{"formula": "KAs", "sg": "P212121, orthorhombic", "case": "(001)-oriented surface, film thickness 11.5 Å", "xc": "WC", "valence band maximum below the vacuum level [eV]": 1.55}
{"formula": "In4Ga2PAs5", "sg": "C2", "case": "Ti substituting for In (next to 3 As and 1 P), 1 in 12", "xc": "DFT (r2SCAN)", "net μ_spin per cell [Bohr magnetons]": 1, "maximum spin magnetic moment on a single atom [Bohr magnetons]": 0.823}
{"formula": "V2CrC2", "sg": "Cmc21, orthorhombic", "xc": "DFT-PBEsol", "ΔHf [eV atom⁻¹]": -0.42}
{"formula": "K6AsBi", "sg": "P-6m2", "case": "(11-20) surface, 11.9 Å film", "xc": "HISS", "computed band gap [eV]": 0.54}